Computed values

monoclinic Cd2HgMg3Sb12 [C2] by r²SCAN+rVV10 → G 14 GPa, elastic modulus 37 GPa
trigonal Cu2RbSbSe4 [P3121] by r²SCAN → G 20 GPa, elastic modulus 51 GPa
orthorhombic Ti2DyLaO5S2 [Cmmm] by r²SCAN → G 62 GPa, elastic modulus 161 GPa
Hf3V4O16 [P-1] by r²SCAN+U → G 53 GPa, elastic modulus 140 GPa
orthorhombic Bi2PbBa2 [Immm] by r²SCAN+rVV10 → G 20 GPa, elastic modulus 50 GPa
trigonal Ho2CsTe3 [P-3m1] by r²SCAN → G 22 GPa, elastic modulus 55 GPa
monoclinic vanadium diphosphide [C2/m] by r²SCAN → G 130 GPa, elastic modulus 307 GPa
Si3O6S [Cmm2] by r²SCAN+rVV10 → G 27 GPa, elastic modulus 61 GPa